manganese cobalt iridium silicide (Mn3Co2IrSi6) [C2/m, #12] / optB88-vdW / DOS within ~0.4 eV of EF 0.398 states/eV per atom
O4 Si1 Zr1 [I4_1/amd, #141], Ta_Zr, 1 in 8 / r2SCAN+rVV10 / computed widest gap in the density of states around EF 4.112 eV / computed ε(lowest unoccupied) − ε(highest occupied) 1.027 eV; vs measured: undoped O4 Si1 Zr1 (body-centred tetragonal, I41/amd): band gap = 6.5 eV (approximate)
CuAg3N4C4O4 [P-1] / HSE06+D3(BJ) (remark: doubtful: it includes the strain energy of another functional's geometry) / ΔH_mix relative to AgNCO (Cmcm) and CuNCO (Cmcm) -2.127 meV/atom
titanium vanadium nitride (TiVN) [P4/nmm, #129], (1 0 0) face, 6.0 Å film / r2SCAN / mean NN distance 1.973 Å / z_max − z_min of the slab's atomic positions 4.555 Å / shortest interatomic distance 1.870 Å